{"compound": "melt-quenched amorphous InGaZnO4 (quench rate 270 K/ps)", "system": "O atom (bonded to 2 In, 1 Ga and 1 Zn; to 2 In and 1 Zn without the defect; 3.88 Å from the defect) at an O vacancy (charge 0; the missing O was bonded to 2 In and 1 Zn; nearest metals Zn at 1.7 Å, In at 1.9 Å, In at 2.4 Å, Zn at 2.9 Å and Zn at 3.1 Å)", "method": "LAK on r2SCAN geometries", "remark": "such values missed their lab check; a learned potential made the glass", "¹⁷O C_Q [MHz]": -2.00}